Computed values

[DD-PBE0 on HSE06 geometries] wurtzite AlN (No. 186), magnesium atom occupying an aluminum lattice site paired with a germanium atom occupying an aluminum lattice site (Mg_Al–Ge_Al), charge +1, spin 1/2, about Cs symmetry, nucleus: N with 4 Al at 1.89 to 1.90 Å, 2.9 Å from the atom with the most spin, mean of 2 alike: ¹⁴N isotropic hyperfine coupling constant = 2.38 MHz, ¹⁴N dipolar HFCC A_dip (A∥ = A_iso + 2A_dip) = 3.33 MHz, C_Q(¹⁴N) = 0.40 MHz, net spin within the atom's Voronoi cell = 0.059 electrons